Computed values

[transition-state theory on rev-vdW-DF2//r2SCAN+rVV10] H-terminated Si(001)-(2×1) under +1.5% in-plane strain, reaction Ge2H6(g) + H* → GeH3* + GeH4(g) (exchange with a surface group; the molecule's Ge atom gives one of its own H atoms to the leaving group, and takes the surface's) at a surface Si atom, 2.44 nm² slab cell (remark: not checked against measurements): log10 of the rate constant of crossing the barrier in s⁻¹ (from the adsorbed state, 800 °C) = 7.3, log10 of the rate constant of crossing the barrier in s⁻¹ (from the adsorbed state, 1000 °C) = 8.3
[transition-state theory on HSE06-D3(BJ)//r2SCAN+rVV10] H-passivated Si0.5Ge0.5(001)-2×1, except at the reaction site, pseudomorphic to Si with −2.0% in-plane strain, reaction SiH2Cl2(g) → SiH2Cl* + Cl* (dissociative adsorption) at the two atoms of one dimer (bare Ge and bare Ge), 2.36 nm² slab cell (remark: r2SCAN+rVV10 missed its lab check on barriers; one random arrangement of the alloy): log10 of the rate constant of crossing the barrier in s⁻¹ (from the adsorbed state, 800 °C) = 9.8, log10 of the rate constant of crossing the barrier in s⁻¹ (from the adsorbed state, 1000 °C) = 10.1
[transition-state theory on HSE06-D3(BJ)//r2SCAN+rVV10] silanol-terminated alpha-quartz SiO2 (0001) surface, 9.7 OH nm⁻², all geminal, etch step (*O)2Si(OH)2 + HF(g) + NH3(g) → (*O)SiF(OH)2 + *OH + NH3(g) (HF breaking the Si-O back bond, with NH3 as the proton's relay), lateral cell area of 1.44 nm² (remark: r2SCAN+rVV10 missed its lab check on barriers; a lower path may exist; the products lie above the transition state): log10 of the rate constant of crossing the barrier in s⁻¹ (from the adsorbed state, 25 °C) = -15.8, log10 of the rate constant of crossing the barrier in s⁻¹ (from the adsorbed state, 250 °C) = -4.1, log10 of the rate constant of crossing the barrier in s⁻¹ (from the adsorbed state, 600 °C) = 2.1